First-principles data

Hf4CuAg intermetallic (#123); r2SCAN meta-GGA; unscreened plasma energy of free electrons 3.15 eV; least unscreened plasma energy over polarisations 2.43 eV; lowest plasmon 13.64 eV; sunlight absorbed by an opaque piece 44 %; daylight through a 10 nm film 22 %; width of hyperbolic range 0.00 eV
nickel selenide Ni3Se8 (#148); r2SCAN meta-GGA; shear modulus 40.5 GPa; Young's modulus 99.9 GPa; Poisson ratio 0.23; density 6.30 g/cm³; hydrostatic bulk modulus 62.4 GPa; universal anisotropy index 0.04
vanadium molybdenum selenide VMo3Se8 (#187); r2SCAN+rVV10; states at the Fermi level 0.046 per eV per atom
YPt6In intermetallic (#123); r2SCAN meta-GGA; shear modulus 70.9 GPa; Young's modulus 190 GPa; Poisson ratio 0.34; density 17.1 g/cm³; hydrostatic bulk modulus 201 GPa; universal anisotropy index 0.28